Calculated properties

Gd2Zr2O7 (Fd-3m), U: 5, valence: 3 by r2SCAN+U, with Gd³⁺ and U = 5 eV -> position of the highest filled 4f level by r2SCAN+U -5.3 eV, position of the lowest empty 4f level by r2SCAN+U 6.6 eV